Simulation summary

Within DD-PBE0 on HSE06 geometries, a Nb_Zr center in monoclinic ZrO2 (space group P2_1/c, No. 14) (charge 0, spin 1/2, about C1 symmetry, nucleus: Zr with 7 O at 2.04 to 2.28 Å, 3.32 Å from the atom with the most spin) (remark: hardly checked against measurements for such a metal; the isotropic part is numerically unsure by about 3 MHz; the isotropic part lacks core polarization) is found to have an isotropic ⁹¹Zr HFCC of -4.05 MHz.